Calculated properties

1. SnHfSr₂O₆ [I4/m, #87]: MS2 calculated band gap E_g 4.55 eV
2. SnK₄S₄ [P4̄3m, #215]: GW (G₀W₀@PBE) calculated band gap E_g 3.43 eV
3. Hf3Zr3Al6C10 [P3m1]: PW91 calculated band gap E_g 0.00 eV
4. Sn3Ge4Se4Te3 [R3m]: rev-vdW-DF2 calculated band gap E_g 0.23 eV